DFT results

Calculations on C1 O2 Ti2 in P-6m2, No. 187 with r²SCAN+rVV10 yield a calculated band gap of 0.16 eV. With r²SCAN, we obtain for a (101)-oriented Cu1 Ir5 La8 surface in I-4, No. 82 (remark: perhaps lowered by a distortion) a surface energy of 0.89 J/m². With r²SCAN+rVV10, we obtain for B1 Fe1 Se3 in C2/m, No. 12 a volume of 18.3 Å³ per atom. Calculations on Al3 Nb15 Sn2 in P-4m2, No. 115 with r²SCAN yield a formation energy of -0.22 eV per atom. With a learned potential, on a structure that the potential relaxed and DFT didn't, we obtain for SrBeC in P63/mmc a volume by a learned potential, on a structure that it relaxed and DFT didn't of 14.25 Å³ per atom, a formation energy by a learned potential, on a structure that it relaxed and DFT didn't of 0.234 eV per atom and an energy above rivals by a learned potential, on a structure that it relaxed and DFT didn't of 454 meV per atom. With r²SCAN+DMFT at 600 K, paramagnetic, we obtain for Cr1 Nb2 O3 in P4/mmm, No. 123 (double counting: following, bands: r2scan, kelvin: 600) a paramagnet's gap by DMFT of 0.0 eV, a lasting local moment by DMFT of 1.85 μB and an instantaneous local moment by DMFT of 2.37 μB. Calculations on VMo2S6 in Cmcm with r²SCAN+rVV10 yield a net magnetic moment of 0.00 μB per atom. Calculations on Fe3 Li5 O16 P4 in P21/c, No. 14 with r²SCAN+U yield a volume of 10.3 Å³ per atom. Calculations on the (110) surface of Cr4CoAlB4 in Pmm2 with r²SCAN yield a surface energy of 2.71 J/m². Calculations on MnIr2Al4 in R-3m with r²SCAN yield a net magnetic moment of 0.48 μB per atom. Calculations on a (100)-oriented Al2 O3 surface in Pbcn, No. 60 with r²SCAN yield an ionization potential of 6.34 eV. With r²SCAN, we obtain for La3 Na4 O24 Sr1 V6 W2 in C2, No. 5 a volume of 11.4 Å³ per atom. With r²SCAN+rVV10, we obtain for MgZnNiPtS4 in Pmm2 a formation energy of -0.72 eV per atom. With r²SCAN+U, we obtain for Ba4 Li1 Mn1 O12 Te1 W1 in P3m1, No. 156 a largest atomic moment of 4.19 μB, a magnetisation of 0.00 T and a lead of parallel spins over the best other order of -9 meV per magnetic atom. Calculations on H3 Ni1 Pd11 Tl4 in Pmmm, No. 47 with r²SCAN yield a formation energy of -0.22 eV per atom. With r²SCAN+DMFT at 600 K with a fixed double counting, we obtain for Au1 Cu2 Ni2 Pd3 in P4mm, No. 99 a magnetic ions' share of the states at the poorer edge of the gap by DMFT, taken as 0 if there is no gap or a wide band sets it of 0.00 %.